## SnAuPd2 (space group No. 123)
WC results
D(E) averaged from about 0.2 eV below to about 0.2 eV above EF: 0.671 states/eV per atom

## Ru3Ti5 (space group No. 123)
DFT-LDA results
D(E) averaged from about 0.2 eV below to about 0.2 eV above EF: 0.725 states/eV per atom

## Lu5Se4S (space group No. 139)
DFT (PBEsol) results
D(E) averaged from about 0.2 eV below to about 0.2 eV above EF: 0.408 states/eV per atom

## Al4CuYGe2 (space group No. 166)
hybrid DFT (HSE06) results
D(E) averaged from about 0.2 eV below to about 0.2 eV above EF: 0.141 states/eV per atom

## Fe5TiB2 (space group No. 71)
DFT (r2SCAN) results
remark: doubtful
D(E) averaged from about 0.2 eV below to about 0.2 eV above EF: 0.371 states/eV per atom
spin polarisation in the vicinity of the Fermi level: 6.77 %
largest local magnetic moment (spin contribution): 2.428 Bohr magnetons

## Co2AgGe4 (space group R-3m)
OFR2 results
D(E) averaged from about 0.2 eV below to about 0.2 eV above EF: 0.455 states/eV per atom

## AuZn2Pb (space group P4/mmm), on the lattice of AuZn2Ga
hybrid DFT (HSE06) results
D(E) averaged from about 0.2 eV below to about 0.2 eV above EF: 0.234 states/eV per atom
Fermi-surface average of vF: 13.35 10⁵ m/s

## CdZn2STe2 (space group C222), +2% biaxial strain in the (001) plane
DFT (PBEsol) results
D(E) averaged from about 0.2 eV below to about 0.2 eV above EF: 0.027 states/eV per atom
E_strain: 4.639 meV atom⁻¹
direction-averaged in-plane stress σip (positive for tension): 1.508 GPa